Calculated properties

LAK predicts that tetragonal WMo2Ga (P42/mmc, No. 131) (remark: doubtful: it includes the strain energy of another functional's geometry) has an E_f of -0.09 eV per atom.
In experiments on Sr2SiO4 (P21/c), the formation enthalpy is -2329 kJ/mol, or -3.448 eV/atom (monoclinic). DFT (LDA) predicts that β-Sr2SiO4 (P21/c, No. 14) (remark: doubtful: it includes the strain energy of another functional's geometry) has an E_f of -3.41 eV per atom.
DFT-PBEsol gives monoclinic Cs4AcY3Te8 (C2/m, No. 12) an E_f of -1.41 eV per atom.
DFT (LDA) gives hexagonal InVSe2 (P-6m2, No. 187) (remark: doubtful: it includes the strain energy of another functional's geometry) an E_f of -0.62 eV per atom.
DFT (r2SCAN) gives monoclinic CaTaNb2O8 (Cm, No. 8) an E_f of -3.03 eV per atom.
PBEsol+D3 gives chalcopyrite CdSnSb2 (remark: doubtful: it includes the strain energy of another functional's geometry) an E_f of 0.02 eV per atom.
DFT-PBEsol gives Pd3Cu2Au3 (Amm2) an E_f of -0.09 eV per atom.
DFT (LDA) gives tetragonal CaBiO2I (I4mm, No. 107) an E_f of -2.04 eV per atom.
PET-OMat-S (machine-learned potential) predicts that Pt4CoNi3Ga4 (P-1) has an E_f of -0.42 eV per atom.
r2SCAN+rVV10 gives monoclinic Pb6SeS2Br6 (C2/m, No. 12) an E_f of -1.01 eV per atom.
DFT (LDA) gives Cu2SiS3 (Cmc21) (remark: doubtful: it includes the strain energy of another functional's geometry) an E_f of -0.55 eV per atom.
PET-MAD-S 1.6 (machine-learned potential) gives TaWGe (P-62m) an E_f of -0.16 eV per atom.
DFT (LDA) predicts that rhombohedral ordered Ta0.5Nb0.5C (R3m, No. 160) (remark: doubtful: it includes the strain energy of another functional's geometry) has an E_f of -0.70 eV per atom.
DFT (r2SCAN) predicts that tetragonal ordered Al2Sn0.5Si0.5Te (I-4, No. 82) has an E_f of -0.17 eV per atom.
DFT (r2SCAN) gives triclinic Fe3Co4PdB8 (P1, No. 1) (remark: doubtful: it includes the strain energy of another functional's geometry) an E_f of -0.16 eV per atom.
DFT (LDA) gives orthorhombic InBiTe (Pnma, No. 62) (remark: doubtful: it includes the strain energy of another functional's geometry) an E_f of -0.16 eV per atom.
DFT (r2SCAN) gives Zr2Nb2Fe4As3P (Pm) an E_f of -0.59 eV per atom.
PET-OMAD-S+D3(BJ) (machine-learned potential) gives rhombohedral Al2SnI6 (R3, No. 146) an E_f of -0.83 eV per atom.
hybrid DFT (HSE06) gives CoSn8 (P-62m) (remark: doubtful: it includes the strain energy of another functional's geometry) an E_f of 0.18 eV per atom.
MACE-MPA-0 (machine-learned potential) gives monoclinic Y2Co2IrRh (C2/m, No. 12) (remark: not the ground state) an E_f of -0.51 eV per atom.
TM predicts that Al2BP2As (P3m1) (remark: doubtful: it includes the strain energy of another functional's geometry) has an E_f of -0.23 eV per atom.
OFR2 gives monoclinic Ba3Sr3TiO8 (C2/m, No. 12) (remark: doubtful: it includes the strain energy of another functional's geometry) an E_f of -2.82 eV per atom.
MS-PBEl predicts that trigonal Ti8Al2C3N3 (P3m1, No. 156) (remark: doubtful: it includes the strain energy of another functional's geometry) has an E_f of -1.14 eV per atom.
DFT (LDA) predicts that cubic RhAuCuZn (F-43m, No. 216) (remark: doubtful: it includes the strain energy of another functional's geometry) has an E_f of -0.17 eV per atom.
DFT (r2SCAN) predicts that orthorhombic Ti5In (Amm2, No. 38) has an E_f of -0.06 eV per atom.
optB88-vdW predicts that tetragonal Zr5AgIn4 (P4/mmm, No. 123) (remark: doubtful: it includes the strain energy of another functional's geometry) has an E_f of -0.26 eV per atom.
DFT (r2SCAN) predicts that orthorhombic Co6CuAg (Pmm2, No. 25) has an E_f of 0.20 eV per atom.
DFT (r2SCAN) predicts that rhombohedral Al9NiPt5 (R3, No. 146) has an E_f of -1.00 eV per atom.
DFT-PBEsol gives monoclinic ordered Cu2ZnSnSe0.5S1.5Te2 (Cm, No. 8) an E_f of -0.27 eV per atom.
When WTe2 (Pmn21) is measured, the formation enthalpy is -38 kJ/mol (single crystal, 298.15 K, fluorine combustion calorimetry). PET-OMAD-S (machine-learned potential) gives orthorhombic WTe2 (Pmn21, No. 31) (remark: doubtful: it includes the strain energy of another functional's geometry) an E_f of -0.07 eV per atom.
DFT (r2SCAN) gives Hf6CoZn2 (P-62m) an E_f of -0.18 eV per atom.
optPBE-vdW gives hexagonal InGaO3 (P63/mmc) an E_f of -1.89 eV per atom.